Task: estimate the r2SCAN + spin-orbit coupling result for p-type transport in BaTiF6 (space group R-3m, #166).
Answer: thermopower at 300 K for a doping level of 1e+18 cm⁻³ 669 uV/K, thermopower at 300 K for a doping level of 1e+19 cm⁻³ 471 uV/K, thermopower at 300 K for a doping level of 1e+20 cm⁻³ 276 uV/K and thermopower at 300 K for a doping level of 1e+21 cm⁻³ 108 uV/K

Q: What does r2SCAN+U give for Y5Mo2O12 (space group Pmn21) (at 600 K)?
A: The lattice thermal conductivity along the a axis within a single 100 nm grain is 2.2 W/(m K), the b-axis κph within one 100 nm crystallite is 1.8 W/(m K) and the c-axis lattice thermal conductivity of a single 100 nm grain is 2.0 W/(m K).

Task: estimate the HSE06 + spin-orbit coupling result for electrons in Cd4ZnSe5 (space group R3m).
Answer: thermopower at 600 K for a doping level of 1e+18 cm⁻³ -312 uV/K, thermopower at 600 K for a doping level of 1e+19 cm⁻³ -138 uV/K and thermopower at 600 K for a doping level of 1e+20 cm⁻³ -41 uV/K

Q: What does HSE06 + spin-orbit coupling give for electron carriers in defect chalcopyrite ZnGa2Te4?
A: The largest ratio of power factor to scattering time at 300 K with a thermopower of at least 100 μV/K in magnitude is 8.8 ×10¹⁰ W/(m K² s) and the largest ratio of power factor to scattering time at 600 K with a thermopower of at least 100 μV/K in magnitude is 34 ×10¹⁰ W/(m K² s).

Q: What does DFT (r2SCAN) give for NaNbN2 (space group R-3m, #166) (remark: has imaginary modes)?
A: The wavenumber of the most imaginary phonon mode is -155 1/cm and the maximum phonon frequency is 691 1/cm.

Q: What does DFT (r2SCAN) give for ZnInON (space group Pmc21, #26) (for T = 600 K)?
A: The lattice thermal conductivity along the a axis within a single 100 nm grain is 5.0 W/(m K), the b-axis κph within one 100 nm crystallite is 3.8 W/(m K) and the c-axis lattice thermal conductivity of a single 100 nm grain is 4.8 W/(m K).

Q: What does DFT (r2SCAN) give for MgGa2S4 (space group I-4) (remark: without LO-TO splitting)?
A: The highest-frequency Γ mode without LO–TO splitting is 368 1/cm.

Q: What does DFT (r2SCAN) give for CuMgVO4 (space group Cmcm, #63)?
A: The strongest IR peak position is 820 1/cm, the intensity of the strongest infrared line is 1370 km/mol, the sum of infrared (IR) band intensities is 4696 km/mol and the largest ωLO among the polar modes is 903 1/cm.

Task: estimate the r2SCAN and r2SCAN+rVV10 result for plumboselite (Pb3O2(SeO3)).
Answer: largest component of the Pockels tensor 3.03 pm/V, maximum n³r 32.7 pm/V and largest electro-optic n³r normalised to the permittivity along the field 1.53 pm/V

Q: What does DFT (r2SCAN) give for Y2As4O9 (space group P-1, #2)?
A: The root-mean-square displacement of oxygen atoms along a at 298 K is 0.127 angstrom, the u_rms(O) along b at 298 K is 0.097 angstrom and the square root of the c-axis mean-square displacement (MSD) of O at 298 K is 0.141 angstrom.

Q: What does r2SCAN+rVV10 give for GeTe2 (space group I-42d) (at 300 K)?
A: The wavenumber below which vibrational modes carry 50% of the heat current is 30 1/cm and the wavenumber below which vibrational modes carry 90% of the heat current is 78 1/cm.

Q: What does r2SCAN+rVV10 give for KTlHgSnTe4 (space group I222, #23) (remark: without LO-TO splitting)?
A: The highest-frequency Γ mode without LO–TO splitting is 187 1/cm.